First-principles data

crystal; symmetry; system; method; result
PbVGe2; P4/mmm; -; PET-OMat-S (machine-learned potential); frequency of the lowest Γ-point optical mode (negative values denote imaginary frequencies) -50.06 cm⁻¹
α-yttrium; -; -; GGA-PBEsol; frequency of the lowest Γ-point optical mode (negative values denote imaginary frequencies) 89.81 cm⁻¹
KGeI2Br; P4/mmm; -; SevenNet-0 (machine-learned potential); frequency of the lowest Γ-point optical mode (negative values denote imaginary frequencies) -126.9 cm⁻¹
Ag2CoAl; P4/mmm; at 4 GPa; PET-OMAD-S (machine-learned potential); frequency of the lowest Γ-point optical mode (negative values denote imaginary frequencies) 107.4 cm⁻¹
boron nitride; Fmm2; -3% uniaxial strain along [001]; GFN1-xTB (tight binding); frequency of the lowest Γ-point optical mode (negative values denote imaginary frequencies) 621.0 cm⁻¹
W2PtNi; Pmmm; +0.5% biaxial strain in the (001) plane; GGA-PBE; frequency of the lowest Γ-point optical mode (negative values denote imaginary frequencies) 79.63 cm⁻¹
CsRbCl2; P4/mmm; -; GGA-PBE; "frequency of the lowest Γ-point optical mode (negative values denote imaginary frequencies) 33.77 cm⁻¹; relative permittivity εr (electronic contribution, averaged over directions) 2.672"
IrSn2; Fm-3m; at 1 GPa; GGA-PBE; frequency of the lowest Γ-point optical mode (negative values denote imaginary frequencies) 143.9 cm⁻¹
GaAl3As4; Amm2; -2.4% biaxial strain in the (100) plane; PET-MAD-S 1.6 (machine-learned potential); frequency of the lowest Γ-point optical mode (negative values denote imaginary frequencies) 62.25 cm⁻¹
TiSiTe; -; sheet; PET-MAD-S 1.6 (machine-learned potential); frequency of the lowest Γ-point optical mode (negative values denote imaginary frequencies) 69.42 cm⁻¹
H2NiO2; P-3m1; at 2 GPa; LDA+U; frequency of the lowest Γ-point optical mode (negative values denote imaginary frequencies) 362.9 cm⁻¹
romarchite (tin monoxide); -; -2.25% biaxial strain in the (001) plane, other dimensions held; PBE+D3; frequency of the lowest Γ-point optical mode (negative values denote imaginary frequencies) 107.5 cm⁻¹